- amorphous phase of MgAl2O4, one Kr atom, at one cell's lowest site, centred 2.12 Å from the nearest atom of the undisturbed glass, closest contact Kr to O 2.61 Å, at rest: r2SCAN+rVV10 (remark: a learned potential made the glass; bonds of the glass change) krypton partial charge from Bader analysis -0.02 e, max. glass-atom displacement 0.77 Å, energy cost of deforming the glass 0.92 eV